Simulation summary

Calculations on GaSb (space group F-43m) doped with 5.5×10²⁰ cm⁻³ Te occupying 3.12% of the Sb sublattice (neutral dopants in a periodic supercell, lattice constants fixed at the undoped r2SCAN+rVV10 values, without SOC) with LAK on r2SCAN geometries (remark: not checked against measurements; the sampled k-points may miss some valleys) yield a Fermi level position with respect to the conduction band edge (E_F − E_c) of 0.455 eV.
With HSE06 on r2SCAN geometries, we obtain for AlP (space group F-43m) doped with 3.8×10²⁰ cm⁻³ S occupying 1.56% of the P sublattice (periodically doped with neutral impurities, r2SCAN cell parameters from before doping, excluding SOC) (remark: not checked against measurements) an E_F − E_C (rigid-band approximation, undoped host at the same electron concentration) of 0.241 eV and a rigid-band density of states at the Fermi level of the undoped host at the same electron concentration of 2.6e+21 per eV per cm³.